triclinic Na2AgCeCl8 [P-1]
functional: r2SCAN+rVV10 shifted to the HSE06 gap
RI (long-wavelength limit): 1.99
ε_∞: 3.96
refractive index at 589 nm: 1.96
zero-frequency electronic birefringence Δn(0): 0.351
birefringence at a wavelength of 589 nm: 0.491
direct-transition absorption onset at α = 1 × 10⁴ cm⁻¹: 1.64 eV

triclinic Gd3CBr5 [P-1]
functional: r2SCAN+rVV10 shifted to the HSE06 gap
RI (long-wavelength limit): 2.48
ε_∞: 6.13
refractive index at 589 nm: 2.55
zero-frequency electronic birefringence Δn(0): 0.105
birefringence at a wavelength of 589 nm: 0.240
direct-transition absorption onset at α = 1 × 10⁴ cm⁻¹: 1.12 eV

orthorhombic BaMg2MnSe4 [Cmcm]
functional: r2SCAN+rVV10 shifted to the HSE06 gap
RI (long-wavelength limit): 2.41
ε_∞: 5.81
refractive index at 589 nm: 2.56
zero-frequency electronic birefringence Δn(0): 0.026
birefringence at a wavelength of 589 nm: 0.035
direct-transition absorption onset at α = 1 × 10⁴ cm⁻¹: 3.06 eV

tetragonal Tl3ZnCl5 [I4/mcm]
functional: r2SCAN+rVV10 shifted to the HSE06 gap
RI (long-wavelength limit): 2.05
ε_∞: 4.21
refractive index at 589 nm: 2.12
zero-frequency electronic birefringence Δn(0): 0.038
birefringence at a wavelength of 589 nm: 0.046
Abbe no.: 21

monoclinic BiSe2 [C2/m]
functional: r2SCAN+rVV10 shifted to the HSE06 gap
RI (long-wavelength limit): 3.88
ε_∞: 15.0
refractive index at 589 nm: 4.58
zero-frequency electronic birefringence Δn(0): 0.390
birefringence at a wavelength of 589 nm: 0.482
direct-transition absorption onset at α = 1 × 10⁴ cm⁻¹: 0.89 eV

monoclinic TlSb(CO3)2 [C2/c]
functional: r2SCAN+rVV10 shifted to the HSE06 gap
RI (long-wavelength limit): 1.90
ε_∞: 3.60
refractive index at 589 nm: 1.94
zero-frequency electronic birefringence Δn(0): 0.161
birefringence at a wavelength of 589 nm: 0.174
Abbe no.: 29

alpha'-Sr2SiO4 [Pnma]
functional: r2SCAN shifted to the HSE06 gap
RI (long-wavelength limit): 1.73
ε_∞: 3.01
refractive index at 589 nm: 1.75
zero-frequency electronic birefringence Δn(0): 0.032
birefringence at a wavelength of 589 nm: 0.033
Abbe no.: 59
experiment: refractive index 1.732 (orthorhombic, at 589 nm, middle principal value)

monoclinic CuCrP2S6 [P2_1/c]
functional: r2SCAN+rVV10 shifted to the HSE06 gap
RI (long-wavelength limit): 2.67
ε_∞: 7.13
refractive index at 589 nm: 2.96
zero-frequency electronic birefringence Δn(0): 0.438
birefringence at a wavelength of 589 nm: 0.585
direct-transition absorption onset at α = 1 × 10⁴ cm⁻¹: 2.37 eV